| Crystal | Case | Theory | Remark | Result |
|---|---|---|---|---|
| parallel BN bilayer along the Ab Bc → Ab Ca sliding path | at -1% biaxial strain, sites lettered from the bottom, anions in capitals | rev-vdW-DF2 | not checked against measurements; this method probably binds layers somewhat too strongly | binding energy between the layers 20.29 meV/Å²; sliding energy barrier 3.99 meV per unit cell; areal sliding energy barrier 0.748 meV/Å² |
| a 6-layer stack of WSe2 in AbA CaC AbA BcB CaC AbA stacking | sites lettered from the bottom, anions in capitals | LDA | not checked against measurements; the LDA lacks long-range dispersion | interlayer binding energy E$_{b}$ per interface 12.44 meV/Å² |